DFT results

| Formula | Space group | Case | Theory | Remark | Result |
|---|---|---|---|---|---|
| KLiZnP2O7 | Pmc21 | (110) surface, ending in half a plane of K over 2 O | DFT (r2SCAN) | - | filled surface states above valence top 0.48 eV; empty surface states below conduction bottom 0.19 eV; tensile surface stress averaged over directions 0.0 N/m |
| VLiCs2O4 (110) | Cmc21 | outermost layer Cs, subsurface O and O | DFT (r2SCAN) | - | filled surface states above valence top 0.17 eV; tensile surface stress averaged over directions 0.1 N/m |
| delafossite AlCuO2 (01-12) | R-3m | outermost layer O, subsurface CuAl | DFT (r2SCAN) | - | filled surface states above valence top 0.26 eV; tensile surface stress averaged over directions 1.5 N/m |
| Pr3WO9B (11-20) | P63 | outermost layer Pr, subsurface Pr and 2 O | DFT (r2SCAN) | 4f levels left out | filled surface states above valence top 0.18 eV; tensile surface stress averaged over directions 0.3 N/m |
| titanite-type CaSi2O5 (110) | - | outermost layer O, subsurface CaSi | DFT (r2SCAN) | - | filled surface states above valence top 0.88 eV; empty surface states below conduction bottom 0.34 eV; tensile surface stress averaged over directions 3.3 N/m |
| antifluorite Rb2S (110) | - | outermost layer half a plane of Rb2S, subsurface Rb2S | r²SCAN+rVV10 | - | filled surface states above valence top 0.45 eV; tensile surface stress averaged over directions 0.2 N/m |
| CaBa2B6O12 (10-14) | R-3c | outermost layer O (out of BaO), subsurface Ba (out of BaO) and B | DFT (r2SCAN) | - | filled surface states above valence top 0.92 eV; tensile surface stress averaged over directions 0.6 N/m |
| UH8C14O6 (111) | C2/m | outermost layer O, subsurface H | r²SCAN+rVV10 | - | filled surface states above valence top 0.20 eV; tensile surface stress averaged over directions 0.0 N/m |